{"compound": "diamond cubic silicon", "system": "F in an interstitial position paired with Zn on a lattice site, charge +1, spin 1, about Cs symmetry, nucleus: Si with 4 Si at 2.34 to 2.36 Å, 6.81 Å from the atom with the most spin, mean of 2 alike", "method": "DD-PBE0 on HSE06 geometries", "remark": "the ground state is unsure; not fully relaxed; sensitive to the k-mesh", "spin density integrated over the atom's Voronoi cell [electrons]": 0.035}